Calculated properties

1. Li2Th(AsO4)2 (P21/c): DFT-r2SCAN average Bader charge of Li 0.91 e, average Bader charge of Th 2.91 e, average Bader charge of As 2.83 e, average Bader charge of O -1.30 e
2. Ag-Au-Ga compound Ag5Au5Ga2 (C2/m, No. 12): DFT-r2SCAN average Bader charge of Ag 0.17 e, average Bader charge of Au -0.42 e, average Bader charge of Ga 0.64 e
3. TiIr5 (Cmmm): DFT-r2SCAN average Bader charge of Ti 1.63 e, average Bader charge of Ir -0.33 e
4. Mg-Au-Al compound Mg8Au6Al (R-3, No. 148): DFT-r2SCAN average Bader charge of Mg 1.56 e, average Bader charge of Au -2.35 e, average Bader charge of Al 1.63 e
5. TiSeS (P2/m, No. 10): r2SCAN+rVV10 average Bader charge of Ti 1.78 e, average Bader charge of Se -0.81 e, average Bader charge of S -0.97 e
6. KBH4 (P4_2/nmc, No. 137): DFT-r2SCAN average Bader charge of K 0.86 e, average Bader charge of B 1.80 e, average Bader charge of H -0.67 e
7. magnesium nickel silicide (MgNiSi2) (Cmcm, No. 63): DFT-r2SCAN average Bader charge of Mg 1.62 e, average Bader charge of Ni -1.13 e, average Bader charge of Si -0.25 e
8. TiFe4Ga3 (Pmmm): DFT-r2SCAN average Bader charge of Ti 1.24 e, average Bader charge of Fe -0.10 e, average Bader charge of Ga -0.28 e